Simulation summary

Crystal & Theory & Remark & Thermochemical threshold energy at 0 K [eV] \\
\hline
the gas-phase ion-pair formation e⁻ + SnMe3F → SnMe2F⁺ + CH3⁻ + e⁻ & r²SCAN-D4//ωB97X-D3(BJ) & not checked against measurements & 9.94 \\